DFT results

## Sc8BiSbTe6 (space group No. 42)
PET-OMat-S (machine-learned potential) results
transverse speed of sound in a polycrystal: 2.407 km/s
elastic Debye temperature: 268.4 K